We ran r2SCAN on As in the Si(001) surface at a strain of −3.5% and H chemical potential Δμ = −0.3 eV and found that its surface energy is 0.611 J/m², its clearing potential is -1.03 eV, its mean surface stress is 0.978 N/m, its distance to a phase boundary is 0.19 eV and its segregation energy is -0.984 eV. We ran r2SCAN meta-GGA on Si in the Ge(001) surface at a strain of +1% and Te chemical potential Δμ = −0.09 eV and found that its surface energy is 0.241 J/m², its clearing potential is -0.914 eV, its mean surface stress is -0.359 N/m, its distance to a phase boundary is 0.82 eV and its segregation energy is -0.111 eV. When Sb in the Ge(001) surface at a strain of −1.5% and H chemical potential Δμ = −0.365 eV is calculated with r2SCAN, the surface energy is 0.788 J/m², the clearing potential is -0.633 eV, the distance to a phase boundary is 0.27 eV and the segregation energy is -1.77 eV. When NaLaVO4 (space group P4/nmm) is calculated with r2SCAN, for its lowest face, the surface energy is 0.38 J/m² and the ionisation energy of the face is 2.81 eV. When CrB-type nickel monoboride is calculated with r2SCAN, for its lowest face, the surface energy is 1.69 J/m² and the work function is 5.28 eV. When Rh3Te4 (space group C2/m) is calculated with r2SCAN, for its lowest face, the surface energy is 0.33 J/m² and the work function is 4.71 eV.